Simulation summary

Interstitial H (charge -1) in amorphous Ga-Zn mixed oxide with a molar Ga-to-Zn ratio of 1:5 was studied in r2SCAN (remark: not checked against measurements; a learned potential made the glass; with the core hole its sign may differ; some sites include a lasting rearrangement of the glass; most sites probably have a lower form), where its scatter (1σ) of the initial-state O 1s binding-energy shift among 27 sites, each averaged over the O within 4 Å of the defect, relative to the same atoms without it equals 0.09 eV.